a-GaZnO (Ga:Zn = 1:1), Zn atom (with a share of the trapped electrons; neighbours O at 1.97, 2.03 and 2.09 Å; nearest metal Ga at 2.43 Å; 1.87 Å from the defect) at an O vacancy with one H 2.8 Å away (charge -1; as H on metal; the missing O was bonded to 2 Ga and 1 Zn; the metals nearest to the vacant site are Ga at 1.5 Å, Zn at 1.9 Å, Ga at 2.1 Å, Zn at 3.3 Å and Ga at 3.4 Å); r2SCAN meta-GGA (remark: such values missed their lab check; a learned potential made the glass; metals trap two of the electrons); quadrupole coupling C_Q of ⁶⁷Zn -21.4 MHz; field-gradient asymmetry η 0.83
hafnium silicate (I4$_1$/amd), Ti dopant on a Hf site next to a Si-on-Hf antisite defect, charge +1, spin 1/2, about C1 symmetry, nucleus: Ti with 7 O at 1.88 to 2.17 Å, part of the defect, 5.41 Å from the atom with the most spin; DD-PBE0 on HSE06 geometries; net spin on the atom (in its Voronoi cell) -0.001 electrons
pristine cobalt (0001) substrate, N atom (bonded to H, C and N) of intact adsorbed 1,2,4-triazole, coverage = 1.19/nm2; PBEsol ΔSCF on r2SCAN+rVV10 geometries (remark: not checked against measurements); core-level N 1s binding-energy shift (relative to N bonded to H, C and N in gaseous triazole, after adding the adsorbate-free surface's work function) -1.50 eV
monoclinic HfO2 (P21/c), P on O's site, on the 4e site with 3 Hf + 1 O neighbours at a mean 2.19 Å; HSE06 hybrid DFT (remark: an unsure finite-size correction; the host's gap may be too narrow; not checked against measurements); transition level above valence band (+7/+5) 1.95 eV; transition level below conduction band (+7/+5) 3.78 eV
zinc-blende gallium antimonide, missing Sb atom next to a Zn dopant on a Ga site, lowest-energy structure taken separately for each charge; HSE06 hybrid DFT (remark: a charge isn't stable at this strain; not checked against measurements); transition level above the valence band top at a hydrostatic volume change of -1.5% (+2/0) -0.005 eV; transition level above the valence band top at -2% biaxial strain in the (001) plane in the most favourable orientation (+2/0) -0.215 eV; transition level above the valence band top at -1% strain under uniaxial stress along [110] in the most favourable orientation (+2/0) -0.035 eV
tungsten carbide (P$\bar{6}$m2), substrate-free layer, 1.28 nm thick, parallel to the (0001) plane, thickness 9 atomic layers, two W-terminated surfaces, plus an ordered top-side O adlayer, areal density 6.8 at./nm², T = 300 K, I ∥ [1$\bar{1}$00]; PBEsol + non-self-consistent spin-orbit coupling on rescaled r2SCAN geometries (remark: not checked against measurements); ballistic conductance per width 6.06 G₀/nm; ballistic conductance per cross-sectional area 0.369 ×10¹⁵ S/m²; ratio to the bulk's ballistic conductance per area 1.24; ratio to the bulk's conductivity (at the same constant relaxation time) 1.24; ratio to the clean film's ballistic conductance (along the same crystal direction) 0.860
a-GaZnO (Ga:Zn = 1:2), Zn atom (bonded to 4 O at 1.84 to 2.01 Å), quenched sample no. 7, free of defects; r2SCAN meta-GGA (remark: such values missed their lab check; a learned potential made the glass); quadrupole coupling C_Q of ⁶⁷Zn 21.0 MHz; field-gradient asymmetry η 0.84
a-GaZnO (Ga:Zn = 2:1), O atom (bonded to 2 Ga and 1 Zn; 2.80 Å from the defect) at an O vacancy holding one H (charge +1; as H on metal; the missing O was bonded to 2 Ga and 1 Zn; nearest metals Ga at 2.1 Å, Zn at 2.4 Å, Ga at 2.5 Å, Ga at 2.6 Å and Zn at 3.2 Å); r2SCAN meta-GGA (remark: not checked against measurements; a learned potential made the glass; without the cell's charged background, about 0.2 eV higher per unit of positive charge; with the core hole its sign may differ); initial-state O 1s binding-energy shift (relative to its element's mean in the defect-free film) 0.12 eV; initial-state O 1s binding-energy shift (relative to the same atom without the defect) 0.15 eV